Task: estimate the DFT-r2SCAN result for bulk ZnO (P63mc) in which antimony occupies 2.78% of the zinc positions (impurity density 1.2×10²¹ cm⁻³) (periodic doping, neutral charge state, lattice vectors held at pristine r2SCAN values, 3m symmetry at the dopant, SOC off) (remark: the same calculation in HSE06 missed its lab check; another form is close in energy, and other methods may prefer it).
Answer: shift of the absorption onset to higher energy on filling the rigid bands of the undoped host with as many electrons 1.353 eV, electron effective mass from the plasma frequency (undoped host, rigid bands, same n) 0.470 m_0 and bare plasma energy for the same number of electrons in the rigid bands of the undoped host 1.86 eV

Task: estimate the DFT-r2SCAN result for P6_3mc ZnO with a substitutional Al_Zn concentration of 8.8×10²⁰ cm⁻³ (2.08% of Zn sites) (neutral dopants on a regular lattice, r2SCAN cell of the dopant-free crystal, SOC off) (remark: the same calculation in HSE06 missed its lab check).
Answer: shift of the absorption onset to higher energy on filling the rigid bands of the undoped host with as many electrons 1.176 eV, electron effective mass from the plasma frequency (undoped host, rigid bands, same n) 0.437 m_0 and bare plasma energy for the same number of electrons in the rigid bands of the undoped host 1.67 eV

Task: estimate the DFT-r2SCAN result for InAs (space group F-43m) doped with 5.6×10²⁰ cm⁻³ Si occupying 3.12% of the As sublattice (ordered neutral dopants, r2SCAN+rVV10 lattice parameters of the pristine host, spin-orbit coupling neglected) (remark: the same calculation in HSE06 missed its lab check).
Answer: upward shift of the absorption onset energy 0.395 eV, hole effective mass from the plasma frequency 0.471 m_0 and plasma energy E$_{p}$ without background dielectric screening 1.28 eV

Task: estimate the DFT-r2SCAN result for InGaZnO$_{4}$ in the R3m structure with 25% Ge occupancy of the Ga positions (dopant density 3.1×10²¹ cm⁻³) (Ga and Zn on separate crystal planes, periodically arranged neutral dopants, cell fixed to the undoped r2SCAN one, spin-orbit interaction omitted) (remark: the same calculation in HSE06 missed its lab check).
Answer: shift of the absorption onset to higher energy on filling the rigid bands of the undoped host with as many electrons 1.984 eV, electron effective mass from the plasma frequency (undoped host, rigid bands, same n) 0.659 m_0 and bare plasma energy for the same number of electrons in the rigid bands of the undoped host 2.53 eV

Q: What does TASK on r2SCAN geometries give for InP (space group F-43m) doped with 3.1×10²⁰ cm⁻³ Be occupying 1.56% of the In sublattice (ordered neutral dopants, r2SCAN+rVV10 lattice parameters of the pristine host, spin-orbit coupling neglected) (remark: the same calculation in HSE06 missed its lab check)?
A: The upward shift of the absorption onset energy is 0.207 eV, the hole effective mass from the plasma frequency is 0.496 m_0 and the plasma energy E$_{p}$ without background dielectric screening is 0.923 eV.

Task: estimate the DFT-r2SCAN result for β-Ga$_{2}$O$_{3}$ (space group C2/m) doped with 3.2×10²¹ cm⁻³ Si (8.33% substitution on the Ga sublattice) (charge-neutral periodic doping, site bonded to 4 oxygen atoms, cell fixed to the undoped r2SCAN lattice, no spin-orbit interaction) (remark: the same calculation in HSE06 missed its lab check).
Answer: shift of the absorption onset to higher energy on filling the rigid bands of the undoped host with as many electrons 1.910 eV, electron effective mass from the plasma frequency (undoped host, rigid bands, same n) 0.593 m_0 and bare plasma energy for the same number of electrons in the rigid bands of the undoped host 2.72 eV

Q: What does LAK on r2SCAN geometries give for InP (space group F-43m) doped with 3.1×10²⁰ cm⁻³ Si occupying 1.56% of the In sublattice (ordered neutral dopants, r2SCAN+rVV10 lattice parameters of the pristine host, spin-orbit coupling neglected) (remark: the same calculation in HSE06 missed its lab check)?
A: The shift of the absorption onset to higher energy on filling the rigid bands of the undoped host with as many electrons is 0.810 eV, the electron effective mass from the plasma frequency (undoped host, rigid bands, same n) is 0.280 m_0 and the bare plasma energy for the same number of electrons in the rigid bands of the undoped host is 1.23 eV.

Task: estimate the DFT-r2SCAN result for P6_3mc ZnO with a substitutional Sb_Zn concentration of 8.8×10²⁰ cm⁻³ (2.08% of Zn sites) (periodic doping, neutral charge state, lattice vectors held at pristine r2SCAN values, 3m symmetry at the dopant, SOC off) (remark: the same calculation in HSE06 missed its lab check; another form is close in energy, and other methods may prefer it).
Answer: shift of the absorption onset to higher energy on filling the rigid bands of the undoped host with as many electrons 1.176 eV, electron effective mass from the plasma frequency (undoped host, rigid bands, same n) 0.437 m_0 and bare plasma energy for the same number of electrons in the rigid bands of the undoped host 1.67 eV

Q: What does TASK on r2SCAN geometries give for B-doped Ge (Fd-3m, 6.8×10²⁰ cm⁻³, 1.56 at.% substitutional B) (periodic dopants in the neutral charge state, undoped r2SCAN lattice vectors, spin-orbit effects omitted, bottom of the conduction band taken at L) (remark: the same calculation in HSE06 missed its lab check)?
A: The upward shift of the absorption onset energy is 0.627 eV, the hole effective mass from the plasma frequency is 0.270 m_0 and the plasma energy E$_{p}$ without background dielectric screening is 1.87 eV.

Task: estimate the TASK on r2SCAN geometries result for Si-doped InP (F-43m, 6.25% of P sites substituted, 1.2×10²¹ cm⁻³) (ordered neutral dopants, r2SCAN+rVV10 lattice parameters of the pristine host, spin-orbit coupling neglected) (remark: the same calculation in HSE06 missed its lab check).
Answer: rigid-band blue shift of the absorption edge of the undoped host at the same hole density 0.502 eV, rigid-band optical mass of the undoped host at the same hole density 0.520 m_0 and bare plasma frequency ω$_{p}$ of the pristine host under rigid-band p-type doping to the same carrier density 1.80 eV

Task: estimate the DFT-r2SCAN result for In-site-doped InGaZnO$_{4}$ (R3m, Si/(Si + In) = 6.25 at.%, N_Si = 7.7×10²⁰ cm⁻³) (Ga and Zn on separate crystal planes, periodically arranged neutral dopants, cell fixed to the undoped r2SCAN one, spin-orbit interaction omitted) (remark: the same calculation in HSE06 missed its lab check).
Answer: shift of the absorption onset to higher energy on filling the rigid bands of the undoped host with as many electrons 1.005 eV, electron effective mass from the plasma frequency (undoped host, rigid bands, same n) 0.391 m_0 and bare plasma energy for the same number of electrons in the rigid bands of the undoped host 1.64 eV

Q: What does LAK on r2SCAN geometries give for β-Ga$_{2}$O$_{3}$ (space group C2/m) doped with 1.6×10²¹ cm⁻³ Ti (4.17% substitution on the Ga sublattice) (periodic supercell, dopant charge state q = 0, site next to 6 O, undoped r2SCAN cell parameters, site point group m, SOC not included) (remark: the same calculation in HSE06 missed its lab check; dopant states pin the Fermi level, so the carrier count is an estimate)?
A: The shift of the absorption onset to higher energy on filling the rigid bands of the undoped host with as many electrons is 0.137 eV, the electron effective mass from the plasma frequency (undoped host, rigid bands, same n) is 0.289 m_0 and the bare plasma energy for the same number of electrons in the rigid bands of the undoped host is 0.389 eV.